First-principles data

At the ωB97X-D3(BJ) level, gaseous Ga(C2H5)2I shows a permanent dipole moment of 2.81 D.